Calculated properties

| compound | symmetry | case | theory | remark | result | experimental value |
|---|---|---|---|---|---|---|
| GdLaSi4 | I-4m2 | - | DFT (PBEsol) | - | average volume per atom 20 A^3/atom | - |
| Ba2SrTi3O9 | Amm2 | - | r2SCAN meta-GGA | - | longest Sr bond length in the first coordination shell 2.957 Å | - |
| Cd6Se5Te | Cm | - | r2SCAN meta-GGA | - | formation energy per atom -0.7 eV atom⁻¹ | - |
| VTiSSe3 | P3m1 | - | MACE-MPA-0 (machine-learned potential) | doubtful: it includes the strain energy of another functional's geometry | formation energy per atom -0.9 eV atom⁻¹ | - |
| ScYAl2O6 | P-3m1 | - | optB88-vdW | - | average volume per atom 11 A^3/atom | - |
| Li4NiPdAs4 | C2/m | under biaxial strain of -0.5% in the (001) plane | PET-OMAD-S (machine-learned potential) | - | average volume per atom 17 A^3/atom | - |
| delta′-NbN | - | NiAs-type input structure | DFT (PBEsol) | - | D(E) averaged from about 0.2 eV below to about 0.2 eV above E_F 0.296 states/eV per atom; Fermi velocity averaged over the Fermi surface 4.730 10⁵ m/s; energy per atom referenced to the WC-type structure 153.5 meV atom⁻¹ | - |
| GeSiO4 | Cc | under biaxial strain of -1% in the (100) plane | revTPSS | - | elastic strain energy 0.606 meV atom⁻¹; avg. in-plane stress (+ = tension) -0.288 GPa | - |
| InGa3Al2N6 | Cm | under biaxial strain of +1% in the (001) plane | DFT (PBEsol) | - | average volume per atom 12 A^3/atom | - |
| vacancy-ordered double perovskite Rb2TiCl6 | Fm-3m | - | HSE06 hybrid DFT | - | computed min. direct gap 3.547 eV | - |
| zinc-blende AlP | F-43m | -4.5% uniaxial strain along [110], other dimensions held | GW (G0W0 from PBE) | - | computed min. direct gap 4.077 eV | unstrained AlP (F-43m): smallest direct gap = 3.6 eV (298 K) |
| In2Te2S | - | two-dimensional crystal | PBE+rVV10L | - | electron work function 5.2 eV | - |